DFT results

bare Cu(111) surface, reaction AlEt3 → C6H14Al* + H* (by C-H scission; AlEt3 = triethylaluminium) at a full inhibitor layer of butanethiol (bound by BuSH → C4H9S* + ½ H2; 6.1 per nm²), 1.48 nm² supercell, gas pressure 10 Pa by transition-state theory on optB88-vdW//r2SCAN+rVV10 (remark: not checked against measurements; a surface atom is drawn up, over an unknown barrier; from a constrained structure, not a true saddle; the final products' energy is unknown; with estimated vibrations) → log10 of the net rate per site in s⁻¹, ignoring competing reactions (150 °C) -26.7, log10 of the net rate per site in s⁻¹, ignoring competing reactions (250 °C) -21.8, log10 of the net rate per site in s⁻¹, ignoring competing reactions (350 °C) -18.4